DFT results

Crystal & Theory & Remark & Length of the new ruthenium–silicon bond in the first reaction product [Å] & Ru–Si Mayer bond order in the first product (new bond) & Hirshfeld charge q(Ru) in the first product [e] \\
\hline
silyl-transfer reaction RuF5 + SiHCl3 → Ru(SiCl3)F4 + HF in the gas phase & ωB97X-D3(BJ) & a species has a lower, rearranged form & 2.44 & 0.81 & 0.74 \\